Computed values

With HSE06, we obtain for the carbon–carbon complex (CN–CN) in wurtzite aluminum nitride (P6_3mc) (charge +1, spin 1/2, about Cs symmetry, nucleus: Al with 3 N at 1.87 to 1.90 Å and 1 C at 2.04 Å, 2.04 Å from the atom with the most spin, mean of 2 alike) (remark: this charge is never the stable one; the isotropic part lacks core polarization) an a_iso(²⁷Al) of 67.4 MHz and a ²⁷Al anisotropic hyperfine constant b (A∥ = a + 2b) of 10.1 MHz.